Simulation summary

Within PBEsol, Y2PtPdBi2 (R3m) (+2.25% shear strain between [11-20] and [1-100]) is found to have an energy relative to the unstrained cell of 1.611 meV/atom and a shear stress of 1.008 GPa.

stannite Cu2MnSnSe4 (I-42m) was studied in RPBE, where its density of states within about 0.2 eV of the Fermi level equals 0.187 states/eV per atom, its spin polarisation near the Fermi level equals 10.00 % and its largest spin moment on one atom equals 3.969 μB.

ScGaO3 (Pnma) (under uniaxial strain of +1.5% in the [001] direction) was studied in PET-MAD-S 1.6 (machine-learned potential), where its energy relative to the unstrained cell equals 1.727 meV/atom and its uniaxial stress, positive in tension equals 3.718 GPa.

Hf3TiN4 (Pm-3m) (-1.5% biaxial strain in the (001) plane) was studied in PET-OMAD-S (machine-learned potential), where its energy relative to the unstrained cell equals 10.45 meV/atom and its mean in-plane stress, positive in tension equals -10.84 GPa.

Within PET-MAD-S 1.6 (machine-learned potential), In2GaP3 (Imm2) is found to have a lowest optical phonon at the zone centre (negative if imaginary) of 71.20 cm⁻¹.

LaAlO3 (Imma) (at 1.5 GPa) was studied in PBEsol, where its mean electron mass equals 0.62 m_e.

Within r2SCAN, beta-Si3N4 (P63/m) is found to have a density of 3.202 g/cm³, a mean distance to the nearest neighbour of 1.731 Å, a lattice constant a of 7.605 Å, a lattice constant c of 2.905 Å and a mean distance from the Si site to its 4 nearest neighbours of 1.734 Å. As measured, it has a density of 3.2 g/cm³ (ceramic, hot-pressed, >95% Si3N4) and a = 7.608, c = 2.911 Å (β (hP14)).

Within PBEsol, Ga2S3 (R-3c) (lattice fixed to that of In2S3) (remark: doubtful) is found to have a density of states within about 0.2 eV of the Fermi level of 0.025 states/eV per atom.

cubic GeTe (-3% isotropic strain within the (001) plane) was studied in PBEsol, where its density of states within about 0.4 eV of the Fermi level equals 0.174 states/eV per atom and its mean in-plane stress, positive in tension equals -5.724 GPa.

Within PET-MAD-S 1.6+D3(BJ) (machine-learned potential), Ba2ZrTiO6 (P4/mmm) (under uniaxial strain of +1% in the [001] direction) is found to have a volume of 14 Å³/atom.

Within PET-MAD-S 1.6 (machine-learned potential), Li2PbIn (Pmmm) (P4/mmm order with 33% unlike pairs) (remark: doubtful: it relaxed to a cell whose proportions differ from the given one's by over 8%) is found to have an energy relative to the P4/mmm order with 67% unlike pairs of 1.063 meV/atom.

Within PBE, BaI2 (Fm-3m) is found to have a lowest optical phonon at the zone centre (negative if imaginary) of 70.84 cm⁻¹, a mean electronic relative permittivity of 3.765, a long-wavelength refractive index (mean over directions) of 1.940 and a birefringence (extraordinary less ordinary index) of 0.000.